First-principles data

non-crystalline In–Ga–Zn oxide with [In]:[Ga]:[Zn] = 4:2:3, O atom (bonded to 1 Ga and 2 Zn; 3.97 Å from the defect) at an O vacancy holding two H (charge +2; as one H on metal and a hydroxyl; the missing O was bonded to 3 In and 1 Zn; nearest metals In at 2.0 Å, Zn at 2.1 Å, In at 2.3 Å, In at 2.7 Å and Ga at 3.1 Å) by r2SCAN meta-GGA (remark: such values missed their lab check; a learned potential made the glass) -> quadrupole coupling C_Q of ¹⁷O 5.93 MHz, field-gradient asymmetry η 0.15
amorphous InGaZnO₄, O atom (bonded to 2 In, 1 Ga and 1 Zn; 2.55 Å from the defect) at interstitial H (charge +1; as a hydroxyl; nearest metals Zn at 2.2 Å, In at 2.6 Å, Ga at 2.7 Å, In at 2.8 Å and Ga at 2.9 Å) by r2SCAN meta-GGA (remark: such values missed their lab check; a learned potential made the glass) -> quadrupole coupling C_Q of ¹⁷O -3.37 MHz, field-gradient asymmetry η 0.68
non-crystalline In-Zn oxide of metal composition In:Zn = 1:2, O atom (bonded to 3 In and 1 Zn; to 2 In and 1 Zn without the defect; 2.90 Å from the defect) at an O vacancy (charge 0; the missing O was bonded to 2 In and 2 Zn; nearest metals In at 2.0 Å, Zn at 2.0 Å, Zn at 2.1 Å, In at 2.4 Å and Zn at 3.4 Å) by LAK on r2SCAN geometries (remark: such values missed their lab check; a learned potential made the glass; it may ionize in a larger cell) -> quadrupole coupling C_Q of ¹⁷O 3.34 MHz
amorphous In-Ga-Zn oxide (In:Ga:Zn = 1:3:2), O atom (bonded to 1 Ga and 3 Zn at 1.88 to 2.11 Å), defect-free, quenched sample 7 by r2SCAN with semicore states (remark: such values missed their lab check; a learned potential made the glass) -> quadrupole coupling C_Q of ¹⁷O -1.90 MHz
non-crystalline In-Ga oxide of metal composition In:Ga = 3:1, O atom (bonded to 3 In at 2.04 to 2.13 Å), defect-free, quenched sample 3 by r2SCAN with semicore states (remark: such values missed their lab check; a learned potential made the glass) -> quadrupole coupling C_Q of ¹⁷O 5.74 MHz
amorphous In-Ga oxide (In:Ga = 1:1), O atom (bonded to 1 In and 2 Ga; 3.95 Å from the defect) at interstitial H (charge +1; as a hydroxyl; nearest metals Ga at 2.4 Å, In at 2.7 Å, In at 2.8 Å, Ga at 3.1 Å and Ga at 3.3 Å) by r2SCAN meta-GGA (remark: such values missed their lab check; a learned potential made the glass) -> quadrupole coupling C_Q of ¹⁷O 3.97 MHz, field-gradient asymmetry η 0.34
non-crystalline In–Ga–Zn oxide with [In]:[Ga]:[Zn] = 1:1:2, O atom (bonded to 2 In and 2 Zn; 3.06 Å from the defect) at interstitial H (charge -1; as H on metal; nearest metals Zn at 1.7 Å, Zn at 1.7 Å, Zn at 2.7 Å, In at 2.9 Å and Zn at 3.0 Å) by r2SCAN meta-GGA (remark: such values missed their lab check; a learned potential made the glass; usually not the lowest form at this charge) -> quadrupole coupling C_Q of ¹⁷O -3.58 MHz, field-gradient asymmetry η 0.64
non-crystalline In–Ga–Zn oxide with [In]:[Ga]:[Zn] = 5:1:3, O atom (bonded to 1 In, 1 Ga and 1 Zn; to 1 In, 1 Ga and 2 Zn without the defect; 3.19 Å from the defect) at an O vacancy holding one H (charge +1; as H on metal; the missing O was bonded to 2 In and 2 Zn; nearest metals Zn at 1.7 Å, In at 2.5 Å, In at 2.7 Å, Zn at 2.8 Å and Ga at 3.1 Å) by HSE06 on r2SCAN geometries (remark: such values missed their lab check; a learned potential made the glass; includes a lasting rearrangement of the glass) -> quadrupole coupling C_Q of ¹⁷O 6.42 MHz